Simulation summary

We ran rev-vdW-DF2 on MoNbS<sub>5</sub>Se<sub>3</sub>Sn<sub>2</sub> in Cm (remark: doubtful: the cell and its end members may not have kept one structure) and found that its energy relative to the composition-weighted average of Nb<sub>2</sub>Sn<sub>2</sub>S<sub>5</sub>Se<sub>3</sub> and Mo<sub>2</sub>Sn<sub>2</sub>S<sub>5</sub>Se<sub>3</sub> in their Cm forms is -4.021 meV/atom.